compound  space group  system  functional  remark  density-of-states mass of the electrons in HSE06 [mₑ]
hafnium germanate  I4_1/a  carriers: electrons  HSE06 with spin-orbit coupling where it matters, at 300 K  -  2.44
huntite-type terbium gallium borate  -  -  HSE06 with spin-orbit coupling where it matters, at 300 K  without spin-orbit coupling  0.54
Ba2Sc2O5  Pbam  -  HSE06 with spin-orbit coupling where it matters, at 300 K  -  1.11
alpha-silver gallium oxide  -  -  HSE06 with spin-orbit coupling where it matters, at 300 K  -  0.38
Ba2AuScO4  P4/mmm  -  HSE06 with spin-orbit coupling where it matters, at 300 K  -  2.08
ScInO3  R3c  -  HSE06 with spin-orbit coupling where it matters, at 300 K  -  0.40
HfW2O8  C2/c  -  HSE06 with spin-orbit coupling where it matters, at 300 K  -  1.58
Ruddlesden-Popper barium orthostannate  -  -  HSE06 with spin-orbit coupling where it matters, at 300 K  -  0.38
double perovskite UZnSr2O6  -  -  HSE06 with spin-orbit coupling where it matters, at 300 K  -  38.16
Al3O3(PO4)  R3m  -  HSE06 with spin-orbit coupling where it matters, at 300 K  -  0.43
Lu4Ba3O9  R3  -  HSE06 with spin-orbit coupling where it matters, at 300 K  -  0.50
Mg2CdO3  Cmc21  -  HSE06 with spin-orbit coupling where it matters, at 300 K  -  0.34